Simulation summary

Calculations on TaW2Mo in F-43m, No. 216 with LAK yield a formation energy per atom of -0.10 eV atom⁻¹. With DFT-LDA, we obtain for L12 NbRu3 in Pm-3m, No. 221 (-1% uniaxial strain along [001]) a lowest zone-center optical phonon frequency (negative if imaginary) of 145.8 1/cm. With TASK, we obtain for NiGeO3 in R-3, No. 148 a largest on-site spin moment of 1.698 μ_B. With GGA-PBEsol, we obtain for ZrWIr6 in P-6m2, No. 187 (on the lattice of TaWIr6) an electron-phonon resistivity at 300 K of 9.8 micro-ohm cm.